First-principles data

Q: What does r²SCANh give for PbGa2O4 (space group Ama2, No. 40)?
A: The ε_inf is 3.70, the lowest zone-center optical phonon frequency is 38 cm⁻¹ and the top of the phonon spectrum at Γ with the LO–TO correction applied is 811 cm⁻¹.

Task: estimate the a photodiode's simulation (drift-diffusion, with HSE06's gap and AMSET on r²SCAN's bands) result for RbNbCl6 (space group C2/c, No. 15).
Answer: photodetector bandwidth 0.05 GHz, bandwidth-efficiency product (BEP) 0.05 GHz, photodiode saturation current density 2.3 A/cm² and quantum efficiency at a wavelength of 355 nm 100 %

Q: What does DFT (r2SCAN) give for TiGeO4 (space group Cmmm, No. 65)?
A: The pressure coefficient dν/dP of the highest optical mode at Γ is 5.25 cm⁻¹ per GPa, the mode Grüneisen parameter of the highest-frequency zone-center phonon is 1.50, the pressure slope dν/dP of the highest-wavenumber Raman band is 5.25 cm⁻¹ per GPa, the minimum Grüneisen parameter of zone-center modes above 50 cm⁻¹ is -4.02, the bulk modulus under hydrostatic pressure is 236 GPa and the frequency of the highest optical mode at q = 0 neglecting LO–TO splitting is 826 cm⁻¹.

Task: estimate the DFT (r2SCAN) result for FeB-type YPt.
Answer: V/N 22 Å^3/atom